Relaxed structures from a DFT study of RuCl2(CO)3 adsorbed on Ru/Si-terminated CsCl-type RuSi(110) precovered with 4.1 I per nm²

They can include metastable forms and reference structures, such as a clean host or a free molecule. Learned potentials proposed many of the starting structures, and made any amorphous part.

A slab (C3Cl2I4O3Ru33Si32), relaxed in rev-vdW-DF2 with the first 32 atoms held:
77
Lattice="10.1525 0 0 -3.3842 9.5719 0 0 0 27.5" pbc="T T F"
Ru 0.846 1.196 6
Si 3.384 1.196 6
Ru 5.922 1.196 6
Si 8.46 1.196 6
Si 0 3.59 6
Ru 2.538 3.59 6
Si 5.076 3.59 6
Ru 7.614 3.59 6
Ru -0.846 5.982 6
Si 1.692 5.982 6
Ru 4.23 5.982 6
Si 6.768 5.982 6
Si -1.692 8.375 6
Ru 0.846 8.375 6
Si 3.384 8.375 6
Ru 5.922 8.375 6
Si 0 0 8.072
Ru 2.538 0 8.072
Si 5.076 0 8.072
Ru 7.614 0 8.072
Ru -0.846 2.393 8.072
Si 1.692 2.393 8.072
Ru 4.23 2.393 8.072
Si 6.768 2.393 8.072
Si -1.692 4.786 8.072
Ru 0.846 4.786 8.072
Si 3.384 4.786 8.072
Ru 5.922 4.786 8.072
Ru -2.538 7.179 8.072
Si 0 7.179 8.072
Ru 2.538 7.179 8.072
Si 5.076 7.179 8.072
Ru 0.837 1.202 10.142
Ru 5.925 1.189 10.132
Ru 2.558 3.566 10.126
Ru 7.63 3.574 10.105
Ru -0.85 5.988 10.095
Ru 4.223 5.982 10.096
Ru 0.826 8.39 10.112
Ru 5.891 8.399 10.123
Si 3.389 1.204 10.227
Si 8.461 1.189 10.204
Si 0.005 3.575 10.198
Si 5.078 3.581 10.19
Si 1.687 5.973 10.158
Si 6.767 5.994 10.154
Si -1.706 8.39 10.198
Si 3.372 8.383 10.191
Ru 5.993 4.818 12.132
Ru 2.511 7.105 12.146
Ru 7.595 7.146 12.142
Ru -0.841 2.381 12.229
Ru 4.273 2.408 12.229
Si 6.793 2.431 12.16
Si -1.64 4.795 12.156
Ru 0.875 4.803 12.15
Si 3.444 4.759 12.173
Si -0.051 7.199 12.205
Si 5.013 7.186 12.193
Si 1.659 9.508 12.192
Ru -0.841 9.564 12.216
Ru 4.203 9.558 12.236
Si 1.712 2.408 12.261
Si 6.767 9.569 12.255
I 1.484 6.176 14.62
I 6.32 6.245 14.575
Cl 3.888 9.306 14.689
Cl 4.899 2.459 14.755
I 1.948 0.142 14.897
I 8.984 2.971 14.934
Ru 6.842 1.637 16.144
C 5.479 0.625 17.02
C 8.219 0.98 17.248
C 6.559 3.18 17.211
O 4.7 0.011 17.592
O 9.028 0.558 17.944
O 6.386 4.097 17.878

A slab (C3Cl2I4O3Ru33Si32), relaxed in rev-vdW-DF2 with the first 32 atoms held:
77
Lattice="10.1525 0 0 -3.3842 9.5719 0 0 0 27.5" pbc="T T F"
Ru 0.846 1.196 6
Si 3.384 1.196 6
Ru 5.922 1.196 6
Si 8.46 1.196 6
Si 0 3.59 6
Ru 2.538 3.59 6
Si 5.076 3.59 6
Ru 7.614 3.59 6
Ru -0.846 5.982 6
Si 1.692 5.982 6
Ru 4.23 5.982 6
Si 6.768 5.982 6
Si -1.692 8.375 6
Ru 0.846 8.375 6
Si 3.384 8.375 6
Ru 5.922 8.375 6
Si 0 0 8.072
Ru 2.538 0 8.072
Si 5.076 0 8.072
Ru 7.614 0 8.072
Ru -0.846 2.393 8.072
Si 1.692 2.393 8.072
Ru 4.23 2.393 8.072
Si 6.768 2.393 8.072
Si -1.692 4.786 8.072
Ru 0.846 4.786 8.072
Si 3.384 4.786 8.072
Ru 5.922 4.786 8.072
Ru -2.538 7.179 8.072
Si 0 7.179 8.072
Ru 2.538 7.179 8.072
Si 5.076 7.179 8.072
Ru 0.863 1.179 10.13
Ru 5.936 1.19 10.106
Ru 2.535 3.59 10.103
Ru 7.624 3.579 10.108
Ru -0.859 5.999 10.118
Ru 4.226 5.987 10.107
Ru 0.828 8.381 10.118
Ru 5.945 8.367 10.131
Si 3.382 1.188 10.187
Si 8.481 1.186 10.213
Si 0.001 3.585 10.169
Si 5.077 3.589 10.159
Si 1.686 5.989 10.196
Si 6.772 5.982 10.191
Si -1.692 8.379 10.207
Si 3.387 8.378 10.173
Ru 4.246 2.451 12.147
Si 5.056 0.056 12.155
Si 6.834 2.346 12.224
Ru -0.817 2.444 12.18
Si 1.754 2.385 12.205
Ru 0.783 4.767 12.16
Si 3.318 4.833 12.17
Ru 5.872 4.751 12.153
Si 8.407 4.787 12.156
Si 5.104 7.133 12.198
Si 0.02 7.159 12.229
Ru 2.536 7.248 12.171
Ru 7.61 7.183 12.238
Ru 4.196 9.528 12.181
Ru -0.852 9.57 12.233
Si 10.127 0.013 12.269
I 0.436 3.398 14.578
I 5.297 3.356 14.607
I 3.662 8.145 14.603
Cl 2.947 0.184 14.698
I 7.627 6.6 14.945
Cl 9.972 0.272 16.088
Ru -1.556 8.603 16.557
C 0.014 7.555 16.788
O 0.955 6.912 16.929
C 2.422 0.487 17.637
C -2.483 7.769 17.971
O 2.763 1.366 18.287
O 7.097 7.282 18.838

A slab (C3Cl2I4O3Ru33Si32), relaxed in rev-vdW-DF2 with the first 32 atoms held:
77
Lattice="10.1525 0 0 -3.3842 9.5719 0 0 0 27.5" pbc="T T F"
Ru 0.846 1.196 6
Si 3.384 1.196 6
Ru 5.922 1.196 6
Si 8.46 1.196 6
Si 0 3.59 6
Ru 2.538 3.59 6
Si 5.076 3.59 6
Ru 7.614 3.59 6
Ru -0.846 5.982 6
Si 1.692 5.982 6
Ru 4.23 5.982 6
Si 6.768 5.982 6
Si -1.692 8.375 6
Ru 0.846 8.375 6
Si 3.384 8.375 6
Ru 5.922 8.375 6
Si 0 0 8.072
Ru 2.538 0 8.072
Si 5.076 0 8.072
Ru 7.614 0 8.072
Ru -0.846 2.393 8.072
Si 1.692 2.393 8.072
Ru 4.23 2.393 8.072
Si 6.768 2.393 8.072
Si -1.692 4.786 8.072
Ru 0.846 4.786 8.072
Si 3.384 4.786 8.072
Ru 5.922 4.786 8.072
Ru -2.538 7.179 8.072
Si 0 7.179 8.072
Ru 2.538 7.179 8.072
Si 5.076 7.179 8.072
Ru 0.875 1.176 10.127
Ru 5.903 1.192 10.109
Ru 2.533 3.573 10.119
Ru 7.624 3.576 10.108
Ru -0.85 5.997 10.107
Ru 4.215 5.976 10.097
Si 6.757 5.973 10.146
Ru 0.819 8.387 10.139
Ru 5.928 8.38 10.091
Si 3.372 1.181 10.244
Si 8.478 1.203 10.178
Si 0.014 3.596 10.195
Si 5.066 3.577 10.164
Si 1.692 5.985 10.187
Si -1.703 8.372 10.211
Si 3.381 8.386 10.173
Ru 7.621 0.048 12.148
Ru -0.786 2.388 12.135
Ru 5.904 4.762 12.075
Ru 2.549 7.219 12.132
Si 5.084 7.185 12.141
Si 5.073 0.005 12.232
Si 1.697 2.409 12.244
Ru 4.244 2.395 12.223
Si 6.766 2.363 12.213
Si -1.692 4.806 12.17
Ru 0.868 4.826 12.175
Si 3.355 4.758 12.242
Ru 7.557 7.146 12.156
Si 10.13 0.012 12.298
Si 0.069 7.248 12.268
Ru -0.926 9.544 12.347
C 2.109 0.141 14.497
I 8.026 3.473 14.513
I 3.839 6.216 14.55
Cl 0.522 5.473 14.588
Cl 7.478 6.924 14.556
I 5.161 9.563 14.728
Ru -0.447 7.926 14.804
I 4.437 2.566 14.913
O 1.573 0.978 15.134
C 1.193 8.614 15.359
O 2.148 8.97 15.903
C -0.836 7.825 16.661
O -1.108 7.807 17.778

A slab (C3Cl2I4O3Ru33Si32), relaxed in rev-vdW-DF2 with the first 32 atoms held:
77
Lattice="10.1525 0 0 -3.3842 9.5719 0 0 0 27.5" pbc="T T F"
Ru 0.846 1.196 6
Si 3.384 1.196 6
Ru 5.922 1.196 6
Si 8.46 1.196 6
Si 0 3.59 6
Ru 2.538 3.59 6
Si 5.076 3.59 6
Ru 7.614 3.59 6
Ru -0.846 5.982 6
Si 1.692 5.982 6
Ru 4.23 5.982 6
Si 6.768 5.982 6
Si -1.692 8.375 6
Ru 0.846 8.375 6
Si 3.384 8.375 6
Ru 5.922 8.375 6
Si 0 0 8.072
Ru 2.538 0 8.072
Si 5.076 0 8.072
Ru 7.614 0 8.072
Ru -0.846 2.393 8.072
Si 1.692 2.393 8.072
Ru 4.23 2.393 8.072
Si 6.768 2.393 8.072
Si -1.692 4.786 8.072
Ru 0.846 4.786 8.072
Si 3.384 4.786 8.072
Ru 5.922 4.786 8.072
Ru -2.538 7.179 8.072
Si 0 7.179 8.072
Ru 2.538 7.179 8.072
Si 5.076 7.179 8.072
Ru 0.844 1.196 10.1
Ru 5.931 1.213 10.074
Ru 2.546 3.557 10.113
Ru 7.633 3.597 10.117
Ru -0.855 6.017 10.135
Ru 4.238 5.965 10.1
Ru 0.827 8.381 10.086
Ru 5.925 8.366 10.119
Si 3.403 1.164 10.245
Si 8.462 1.197 10.186
Si 0.005 3.582 10.192
Si 5.071 3.57 10.175
Si 1.703 5.976 10.165
Si 6.762 5.973 10.191
Si -1.686 8.396 10.153
Si 3.354 8.403 10.183
Ru -0.815 2.377 12.15
Ru 5.9 4.744 12.11
Ru 0.867 4.791 12.142
Ru 2.533 7.208 12.086
Ru 2.394 0.003 12.227
Ru 7.583 0.017 12.18
Si 10.069 0.003 12.23
Ru 4.263 2.342 12.235
Si 6.744 2.324 12.198
Si 1.691 2.416 12.222
Si 3.34 4.732 12.241
Si 8.435 4.812 12.174
Si 0.081 7.248 12.191
Si 5.086 7.172 12.206
Ru 7.561 7.183 12.258
Si 1.637 9.477 12.718
C 7.532 6.949 14.356
C 1.859 0.025 14.474
I 8.043 3.363 14.51
Cl 0.397 5.549 14.523
I 3.738 6.169 14.505
Ru -0.787 7.81 14.477
I 4.262 2.663 14.921
Cl 1.409 8.853 14.922
I 4.808 9.484 14.864
O 1.392 0.912 15.084
O 6.793 6.439 15.125
C -1.044 7.707 16.406
O -1.26 7.663 17.53

A slab (C3Cl2I4O3Ru33Si32), relaxed in rev-vdW-DF2 with the first 32 atoms held:
77
Lattice="10.1525 0 0 -3.3842 9.5719 0 0 0 27.5" pbc="T T F"
Ru 0.846 1.196 6
Si 3.384 1.196 6
Ru 5.922 1.196 6
Si 8.46 1.196 6
Si 0 3.59 6
Ru 2.538 3.59 6
Si 5.076 3.59 6
Ru 7.614 3.59 6
Ru -0.846 5.982 6
Si 1.692 5.982 6
Ru 4.23 5.982 6
Si 6.768 5.982 6
Si -1.692 8.375 6
Ru 0.846 8.375 6
Si 3.384 8.375 6
Ru 5.922 8.375 6
Si 0 0 8.072
Ru 2.538 0 8.072
Si 5.076 0 8.072
Ru 7.614 0 8.072
Ru -0.846 2.393 8.072
Si 1.692 2.393 8.072
Ru 4.23 2.393 8.072
Si 6.768 2.393 8.072
Si -1.692 4.786 8.072
Ru 0.846 4.786 8.072
Si 3.384 4.786 8.072
Ru 5.922 4.786 8.072
Ru -2.538 7.179 8.072
Si 0 7.179 8.072
Ru 2.538 7.179 8.072
Si 5.076 7.179 8.072
Ru 0.837 1.202 10.142
Ru 5.926 1.189 10.132
Ru 2.558 3.566 10.126
Ru 7.63 3.574 10.105
Ru -0.85 5.988 10.095
Ru 4.223 5.982 10.096
Ru 0.827 8.389 10.113
Ru 5.891 8.399 10.123
Si 3.389 1.204 10.227
Si 8.461 1.189 10.204
Si 0.005 3.576 10.198
Si 5.078 3.582 10.19
Si 1.687 5.974 10.158
Si 6.767 5.994 10.154
Si -1.706 8.39 10.197
Si 3.372 8.383 10.191
Ru 5.993 4.818 12.132
Ru 2.512 7.105 12.146
Ru 7.594 7.146 12.142
Ru -0.84 2.382 12.229
Ru 4.273 2.407 12.229
Si 6.794 2.43 12.159
Si -1.641 4.795 12.156
Ru 0.875 4.804 12.15
Si 3.444 4.758 12.173
Si -0.05 7.2 12.206
Si 5.013 7.185 12.191
Si 1.659 9.508 12.193
Ru -0.841 9.563 12.216
Ru 4.203 9.558 12.236
Si 1.713 2.408 12.26
Si -3.384 9.569 12.256
I 1.483 6.178 14.62
I 6.319 6.244 14.575
Cl 4.899 2.449 14.75
Cl 3.907 9.307 14.69
I 1.952 0.154 14.9
I 8.978 2.98 14.932
Ru 6.842 1.636 16.141
C 5.488 0.608 17.012
C 8.224 0.997 17.25
C 6.539 3.178 17.202
O 1.331 9.554 17.579
O 9.037 0.587 17.949
O 6.351 4.097 17.864

A slab (C3Cl2I4O3Ru33Si32), relaxed in rev-vdW-DF2 with the first 32 atoms held:
77
Lattice="10.1525 0 0 -3.3842 9.5719 0 0 0 27.5" pbc="T T F"
Ru 0.846 1.196 6
Si 3.384 1.196 6
Ru 5.922 1.196 6
Si 8.46 1.196 6
Si 0 3.59 6
Ru 2.538 3.59 6
Si 5.076 3.59 6
Ru 7.614 3.59 6
Ru -0.846 5.982 6
Si 1.692 5.982 6
Ru 4.23 5.982 6
Si 6.768 5.982 6
Si -1.692 8.375 6
Ru 0.846 8.375 6
Si 3.384 8.375 6
Ru 5.922 8.375 6
Si 0 0 8.072
Ru 2.538 0 8.072
Si 5.076 0 8.072
Ru 7.614 0 8.072
Ru -0.846 2.393 8.072
Si 1.692 2.393 8.072
Ru 4.23 2.393 8.072
Si 6.768 2.393 8.072
Si -1.692 4.786 8.072
Ru 0.846 4.786 8.072
Si 3.384 4.786 8.072
Ru 5.922 4.786 8.072
Ru -2.538 7.179 8.072
Si 0 7.179 8.072
Ru 2.538 7.179 8.072
Si 5.076 7.179 8.072
Ru 0.841 1.201 10.118
Ru 5.918 1.199 10.109
Ru 2.534 3.591 10.116
Ru 7.616 3.588 10.111
Ru -0.846 5.984 10.113
Ru 4.232 5.982 10.11
Ru 0.84 8.378 10.111
Ru 5.923 8.375 10.114
Si 3.382 1.196 10.177
Si 8.462 1.195 10.175
Si 0.001 3.59 10.195
Si 5.069 3.593 10.195
Si 1.695 5.983 10.173
Si 6.767 5.984 10.172
Si -1.696 8.379 10.201
Si 3.385 8.375 10.199
Ru 2.591 0.037 12.181
Ru 7.659 0.039 12.173
Ru 4.214 2.328 12.177
Ru 9.274 2.335 12.183
Si 1.622 2.444 12.232
Si 6.695 2.438 12.197
Si -1.618 4.737 12.188
Si 3.445 4.741 12.206
Ru 0.898 4.834 12.177
Ru 5.944 4.841 12.17
Ru 2.527 7.121 12.169
Ru 7.566 7.133 12.177
Si -0.068 7.232 12.227
Si 5.019 7.219 12.218
Si -3.323 9.53 12.203
Si 1.752 9.527 12.182
I 3.124 1.395 14.621
I 8.119 1.48 14.596
I 7.146 5.692 14.582
I 1.283 6.252 14.57
O -2.994 8.865 16.464
Cl 2.827 8.777 16.766
Cl 4.196 5.776 16.904
C 6.197 8.477 16.968
Ru 4.699 7.863 17.869
C 4.684 9.458 18.906
C 5.832 6.888 19.044
O 8.048 0.856 19.521
O 6.513 6.284 19.744
